1. HfZrO4 in P-1, As on O's site, an ordered alloy, on the 2i site with 1 Hf + 2 Zr + 1 O neighbours at a mean 2.20 Å: r2SCAN with HSE06 band edges (remark: a charge may not be stable; the host's gap may be too narrow; this method missed its lab check) charge-state transition level (+3/+2) referenced to the VBM 2.69 eV, charge-state transition level (+3/+2) under the CBM 2.69 eV, charge-state transition level (+2/+1) referenced to the VBM 2.73 eV, charge-state transition level (+2/+1) under the CBM 2.65 eV
2. the reaction Ru(dmbd)(CO)3* → Ru(dmbd)(CO)2* + CO* on Al-terminated RuAl(100) precovered with 1.2 dmbd per nm², 1.61 nm² cell, dmbd: 2,3-dimethylbutadiene: harmonic transition-state theory on r2SCAN+rVV10//rev-vdW-DF2 (remark: the same calculation in rev-vdW-DF2 missed its lab check on clean surfaces' barriers; the barrier may be far too high, as the path may not begin at the reactant's lowest pose; the saddle has no imaginary mode on a rigid slab; any barrier to entering the layer is left out; may be too fast, as any rise to the separated fragments isn't counted) log10 of the probability of reaction per impinging gas molecule at 300 °C, provided the layer does not block it -4.4
3. gas-phase ligand exchange Rh(MeCp)(chd) + Al(CH3)3 → Rh(CH3)(chd) + Al(MeCp)(CH3)2, chd: 1,3-cyclohexadiene: transition-state theory with Eckart tunneling on ωB97M-V//ωB97X-D3(BJ) (remark: not checked against measurements; in ωB97M-V at 300 °C it's limited by the products' separation, so only an upper bound) base-10 logarithm of the high-pressure-limit probability of reaction per collision at 100 °C -24.8, base-10 logarithm of the high-pressure-limit probability of reaction per collision at 200 °C -19.3, base-10 logarithm of the high-pressure-limit probability of reaction per collision at 300 °C -15.7, base-10 logarithm of the high-pressure-limit probability of reaction per collision at 400 °C -13.2
4. monoclinic ZrO2, vanadium at the Zr position, charge +2, spin 1/2, about C1 symmetry, nucleus: Zr with 7 O at 2.01 to 2.32 Å, 2.15 Å from the atom with the most spin: HSE06 (remark: not checked against measurements; a lower, rearranged state exists) ⁹¹Zr quadrupole coupling constant C_Q -25.8 MHz, η_Q 0.83
5. gaseous BF3(PMe3), name: trifluoro(trimethylphosphine)boron: G0W0@ωB97X-D3(BJ)//ωB97X-D3(BJ) electron binding energy of occupied level 13, numbered downward from the highest with degenerate levels taken together 19.6 eV
6. substitutional Sc on the Si site 4.6 Å below the Si/Ti-terminated C54-TiSi2(131) surface, crystal axes a, b, c in order of increasing length: rev-vdW-DF2 (remark: this method missed its lab check on pure metals) E_sub (Sc replacing Si, solid Sc and Si as references) 0.97 eV
7. interstitial molecular O2 in amorphous indium gallium oxide (In:Ga = 1:5), at the edge of a void, where it stays an S = 1 O2 molecule at net charge 0, neither O attached to a metal atom: HISS (remark: a learned potential made the glass; not checked against measurements, and a related check on crystals missed; one site in one model) effective Hubbard correlation energy U of the defect -0.27 eV
8. SiO2/Si0.5Ge0.5(001) strained to Si, O atom (bonded to 2 Si at 1.62 to 1.65 Å with an angle of 150°; 3.2 Å from the defect's centre; 0.7 Å into the amorphous SiO2 from the interface) at a Si dangling bond (backed by three O) (charge 0; spin moment 1 μB; 3.2 Å into the amorphous SiO2 from the interface) in a stack: r2SCAN ΔSCF on HSE06 geometries (remark: atoms' shifts narrowly missed their lab check; one small model of the interface; the alloy is an ordered stand-in; the mean of any spin-split line) O 1s core-level shift relative to the same atom in the defect-free structure -0.01 eV
9. transition state for protolytic elimination of HBr from WBr5 + (CH3)3CNH2 to form W((CH3)3CNH)Br4 in the gas phase, on the doublet potential energy surface: ωB97X-D3(BJ) incipient H–Br bond distance 1.51 Å, MBO(H···Br) for the bond being formed 0.75
10. interstitial H in amorphous In-Ga-Zn oxide (In:Ga:Zn = 1:2:1), 171-atom sample no. 4, Fermi level at the conduction band minimum, against ½H2: HSE06 (remark: a learned potential made the glass; not checked against measurements) E_form at the most stable site (OH beside 2 trapped e⁻, q = -1) 0.30 eV
11. ordered Ga0.25Al0.75P in #215, Si(P), alloy with ordered site occupancies: DD-RSH-CAM (remark: this method missed its lab check) most positive stable charge state 1 e, lowest stable defect charge state -1 e
12. bixbyite In2O3 in #206, N(O)–Zn(In) pair, charge +2, spin 1, on the In site with 6 O at a mean 2.19 Å, about C1 symmetry, nucleus: In with 5 O at 2.10 to 2.17 Å, 3.35 Å from the atom with the most spin: DD-PBE0 on HSE06 geometries (remark: the isotropic part lacks core polarization) ¹¹⁵In isotropic hyperfine constant 13.7 MHz, ¹¹⁵In dipolar hyperfine coupling T (A∥ = A_iso + 2T) 2.99 MHz
13. W on Ga's site with added H near the interface of amorphous SiO2 on amorphous InGaZnO4, 2.7 Å into the amorphous InGaZnO4 from interface 1: HSE06 (remark: one site in one model; one charge is only metastable; the glass itself may hold the carrier; the passivant doesn't stay bonded at the defect; includes a wider rearrangement of the stack; an unsure charge correction; its depth differs with its charge; not checked against measurements) E_t − E_v (+4/+1), a-InGaZnO4 3.09 eV
14. 4H-SiC(0001), with one OH on each top Si atom, ordered monolayer of the silanetriol C12H12O3Si (O-H* + R-Si(OH)3 → O-Si(OH)2R* + H2O, R = biphenyl-4-yl), 4.88 molecules per nm², 2 per cell: r2SCAN+rVV10 on rev-vdW-DF2 geometries (remark: this kind of calculation missed its lab check; on the hexagonally stacked one of this polytype's two terraces; such changes were mostly too negative; the silanes aren't cross-linked; the uncoated slab has two close forms, which differ in work function; a packing that reacted further is lower, so the layer may not last) work function change upon coating (vacuum level shift, no band bending) -0.56 eV
15. oxygen-vacancy–fluorine complex near the interface of m-HfO2(001) grown on a-SiO2, z = 6.2 Å into amorphous SiO2, with z = 0 at interface 1: TASK (remark: one site in one model; the same calculation in HSE06 missed its lab check) trap energy above the monoclinic HfO2 valence band, +1/-1 transition 4.25 eV
16. antipolar orthorhombic (Pbca) ZrO2 with Gd on 12.5% of the cation sites and compensating vacancies on 3.12% of the O sites, clamped to the polar phase's (111) plane at -2% biaxial strain, in its own lowest orientation, one quasi-random Zr28Gd4O62 cell: r2SCAN+rVV10 average AIM (Bader) charge of Gd 2.21 e, average AIM (Bader) charge of Zr 2.68 e, average AIM (Bader) charge of O -1.35 e